Computed values

crystal	method	remark	result
melt-quenched amorphous 28TiO2–25SiO2–25ZrO2–22GeO2 (mol%)	r²SCAN+rVV10	a learned potential made the glass	ρ 3.880 g/cm3; E 90.9 GPa; average coordination number of the cations 5.02; average bond length d_avg 1.893 Å; energy of formation from the elements -2.92 eV atom⁻¹
melt-quenched amorphous 71.8HfO2–23.1Ta2O5–5.1Sc2O3 (mol%)	r²SCAN+rVV10	a learned potential made the glass	ρ 8.528 g/cm3; E 129 GPa; average coordination number of the cations 6.15; average bond length d_avg 2.066 Å; energy of formation from the elements -3.45 eV atom⁻¹
melt-quenched amorphous 90.5Ta2O5–9.5SiO2 (mol%)	r²SCAN+rVV10	a learned potential made the glass	ρ 7.211 g/cm3; E 89.2 GPa; average coordination number of the cations 5.47; average bond length d_avg 1.936 Å; energy of formation from the elements -3.01 eV atom⁻¹
amorphous Si61Ba39 oxynitride with 26% N	r²SCAN+rVV10	a learned potential made the glass	ρ 4.060 g/cm3; E 65.4 GPa; average coordination number of the cations 5.42; average bond length d_avg 2.315 Å; energy of formation from the elements -2.64 eV atom⁻¹
melt-quenched amorphous 57Al2O3–33Y2O3–10Ta2O5 (mol%)	r²SCAN+rVV10	a learned potential made the glass	ρ 4.563 g/cm3; E 126 GPa; average coordination number of the cations 5.27; average bond length d_avg 2.028 Å; energy of formation from the elements -3.42 eV atom⁻¹
melt-quenched amorphous 69B2O3–31Y2O3 (mol%)	r²SCAN+rVV10	a learned potential made the glass	ρ 3.427 g/cm3; E 79.5 GPa; average coordination number of the cations 4.39; average bond length d_avg 1.869 Å; energy of formation from the elements -3.01 eV atom⁻¹
melt-quenched amorphous Si0.85Ba0.15O0.705N0.763	r²SCAN+rVV10	a learned potential made the glass	ρ 3.183 g/cm3; E 110 GPa; average coordination number of the cations 4.54; average bond length d_avg 2.010 Å; energy of formation from the elements -1.98 eV atom⁻¹
amorphous Al90Mg10 oxide	r²SCAN+rVV10	a learned potential made the glass	ρ 3.128 g/cm3; E 154 GPa; average coordination number of the cations 4.51; average bond length d_avg 1.826 Å; energy of formation from the elements -3.21 eV atom⁻¹
melt-quenched amorphous Ge19Te47Se34	r²SCAN+rVV10	a learned potential made the glass	ρ 5.018 g/cm3; E 18.5 GPa; average coordination number 2.46; average bond length d_avg 2.570 Å; energy of formation from the elements -0.0324 eV atom⁻¹
melt-quenched amorphous 52TiO2–25BaO–15ZrO2–8SiO2 (mol%)	r²SCAN+rVV10	a learned potential made the glass	ρ 4.503 g/cm3; E 86.8 GPa; average coordination number of the cations 6.24; average bond length d_avg 2.257 Å; energy of formation from the elements -3.39 eV atom⁻¹
melt-quenched amorphous Si0.76Y0.16Ti0.08O1.469N0.301	a learned potential	-	ρ 2.919 g/cm3; number density 72.54 atoms/nm³; average coordination number of the cations 4.412
amorphous Ti73Ge21Hf6 oxide	r²SCAN+rVV10	a learned potential made the glass	ρ 4.365 g/cm3; E 111 GPa; average coordination number of the cations 5.37; average bond length d_avg 1.922 Å; energy of formation from the elements -2.97 eV atom⁻¹
melt-quenched amorphous 56.2Al2O3–43.8SrO (mol%)	r²SCAN+rVV10	a learned potential made the glass	ρ 3.495 g/cm3; E 96.4 GPa; average coordination number of the cations 5.02; average bond length d_avg 2.101 Å; energy of formation from the elements -3.25 eV atom⁻¹
amorphous Si53Y25Ti22 oxide	r²SCAN+rVV10	a learned potential made the glass	ρ 3.422 g/cm3; E 85.0 GPa; average coordination number of the cations 4.94; average bond length d_avg 1.927 Å; energy of formation from the elements -3.24 eV atom⁻¹
amorphous Si55Ba40Mg5 oxynitride with 42% N	r²SCAN+rVV10	a learned potential made the glass	ρ 4.247 g/cm3; E 80.1 GPa; average coordination number of the cations 5.30; average bond length d_avg 2.328 Å; energy of formation from the elements -2.31 eV atom⁻¹
amorphous Sb23Te47Se30	r²SCAN+rVV10	a learned potential made the glass	ρ 5.586 g/cm3; E 19.6 GPa; average coordination number 2.44; average bond length d_avg 2.755 Å; energy of formation from the elements -0.0251 eV atom⁻¹
melt-quenched amorphous Ge29Si12S59	r²SCAN+rVV10	a learned potential made the glass	ρ 2.856 g/cm3; E 21.4 GPa; average coordination number 2.76; average bond length d_avg 2.267 Å; energy of formation from the elements -0.362 eV atom⁻¹
amorphous Co62B25Sc13	r2SCAN	a learned potential made the glass	ρ 6.991 g/cm3; average coordination number 11.9; average bond length d_avg 2.464 Å; energy of formation from the elements -0.126 eV atom⁻¹
amorphous In70Ga30 oxide	r²SCAN+rVV10	a learned potential made the glass	ρ 6.396 g/cm3; E 108 GPa; average coordination number of the cations 5.28; average bond length d_avg 2.092 Å; energy of formation from the elements -1.84 eV atom⁻¹
melt-quenched amorphous 48.1Al2O3–28.1TiO2–23.7HfO2 (mol%)	r²SCAN+rVV10	a learned potential made the glass	ρ 4.670 g/cm3; E 158 GPa; average coordination number of the cations 5.24; average bond length d_avg 1.909 Å; energy of formation from the elements -3.32 eV atom⁻¹
melt-quenched amorphous Ge35S50Te15	r²SCAN+rVV10	a learned potential made the glass	ρ 3.521 g/cm3; E 20.5 GPa; average coordination number 2.69; average bond length d_avg 2.334 Å; energy of formation from the elements -0.202 eV atom⁻¹
amorphous In74Al18W8 oxide	r²SCAN+rVV10	a learned potential made the glass	ρ 6.397 g/cm3; E 107 GPa; average coordination number of the cations 5.44; average bond length d_avg 2.082 Å; energy of formation from the elements -2.08 eV atom⁻¹
melt-quenched amorphous Si0.65Al0.29Y0.06O1.666N0.106	a learned potential	-	ρ 2.586 g/cm3; number density 72.48 atoms/nm³; average coordination number of the cations 4.197
melt-quenched amorphous 34.1Al2O3–37CaO–14.1B2O3–14.8SiO2 (mol%)	r²SCAN+rVV10	a learned potential made the glass	ρ 2.816 g/cm3; E 93.0 GPa; average coordination number of the cations 4.58; average bond length d_avg 1.929 Å; energy of formation from the elements -3.13 eV atom⁻¹